DFT results

Formula & Space group & Method & Remark & Result \\
\hline
NiTi$_3$Si$_3$ & #12 & DFT (r2SCAN) & - & volumetric mass density 4.81 g/cm^3; energy above the convex hull of competing phases 28 meV/atom; atomisation energy per atom 5.47 eV/atom; Fermi-level density of states 0.58 per eV per atom \\
V$_{13}$S$_{25}$ & #147 & DFT (r2SCAN) & the magnetic order is undecided & maximum magnetic moment on an individual atom 1.81 Bohr magnetons; μ$_{0M}$ 0.25 T; energy by which FM order is favored over the best competing order 2 meV per magnetic atom \\
Sn$_3$CaF$_{12}$ & #4 & DFT (r2SCAN) & - & volume per atom 16.9 A^3/atom \\
Be$_8$BCl$_3$F$_{16}$ & #175 & DFT (r2SCAN) & - & volumetric mass density 1.75 g/cm^3; energy above the convex hull of competing phases 20 meV/atom; atomisation energy per atom 5.09 eV/atom \\